Calculated properties

Task: estimate the r²SCAN+rVV10 result for potassium tribromide [R-3m, rhombohedral].
Answer: E_form -0.98 eV per atom

Task: estimate the r2SCAN result for CaZnNCl [Cmcm, orthorhombic].
Answer: E_form -1.37 eV per atom

Q: What does r2SCAN give for L-SbOF [Pnma]?
A: The E_form is -1.91 eV per atom.

Task: estimate the r2SCAN result for Zr2CoAs2 [P63/mmc, hexagonal].
Answer: E_form -1.02 eV per atom

Q: What does r2SCAN give for La3Au3Sb4 [I-43d, cubic]?
A: The E_form is -1.09 eV per atom.

Q: What does r2SCAN give for Cs2VOF5 [I4mm, tetragonal]?
A: The E_form is -3.08 eV per atom.

Task: estimate the r²SCAN+rVV10 result for thallium tetrachloroaurate [P-1, triclinic].
Answer: E_form -0.76 eV per atom

Task: estimate the PBEsol result for K2LiS [P4/nmm, tetragonal].
Answer: E_form -0.89 eV per atom

Task: estimate the r²SCAN+rVV10 result for CsAlTe2 [I4/mcm].
Answer: E_form -0.98 eV per atom

Task: estimate the r2SCAN result for Ti2AlN [P63/mmc, hexagonal].
Answer: E_form -1.29 eV per atom

Task: estimate the r2SCAN result for NaPtH3 [Pm-3m, cubic].
Answer: E_form -0.37 eV per atom

Task: estimate the r2SCAN result for LaAgTi2O6 [Fm-3m, cubic].
Answer: E_form -2.96 eV per atom

Task: estimate the r²SCAN+rVV10 result for CsCuMgTe2 [P3m1, trigonal].
Answer: E_form -0.82 eV per atom

Q: What does r2SCAN give for NaLiS [P4/nmm, tetragonal]?
A: The E_form is -1.40 eV per atom.

Q: What does r2SCAN give for Sc2SnB2 [R-3m]?
A: The E_form is -0.73 eV per atom.

Q: What does r²SCAN+rVV10 give for Cr2SeCl2 [P63/mmc, hexagonal]?
A: The E_form is -1.13 eV per atom.

Task: estimate the r2SCAN result for cesium ditungstate [P-3m1, trigonal].
Answer: E_form -2.29 eV per atom

Q: What does r²SCAN+rVV10 give for K2Na2Se3S3 [P1]?
A: The E_form is -0.88 eV per atom.

Q: What does r²SCAN+rVV10 give for Tl6In6Se11S [C2/m, monoclinic]?
A: The E_form is -0.63 eV per atom.

Q: What does r²SCAN+rVV10 give for calcium thioaluminate [I-4, tetragonal]?
A: The E_form is -1.59 eV per atom.

Q: What does r²SCAN+rVV10 give for BaMg2RhH8 [Pmmm, orthorhombic]?
A: The E_form is -0.43 eV per atom.

Task: estimate the r²SCAN+U result for NaLa2FeO6 [R-3, rhombohedral].
Answer: E_form -2.65 eV per atom

Task: estimate the PBE result for MgRh2Si2 [I4/mmm, tetragonal].
Answer: E_form -0.72 eV per atom

Task: estimate the r2SCAN result for Lu3InO6 [R-3, rhombohedral].
Answer: E_form -3.34 eV per atom